crystal	symmetry	functional	result	measured
Li2O2	C2/m	r2SCAN meta-GGA	density 2.17 g/cm³; cohesive energy 3.71 eV/atom	Li2O2 (hexagonal, P63/mmc): density = 2.36 g/cm³
CdFeO3	Pnma	r2SCAN meta-GGA	density 6.88 g/cm³; cohesive energy 4.20 eV/atom; states at Fermi level 0.084 per eV per atom	-
W₆B	No. 63	r2SCAN meta-GGA	density 18.43 g/cm³; energy above competing phases 13 meV/atom; cohesive energy 7.81 eV/atom; states at Fermi level 0.41 per eV per atom	-
CaVHSiO4	C2/c	r2SCAN+U	density 3.50 g/cm³; energy above competing phases 3 meV/atom	-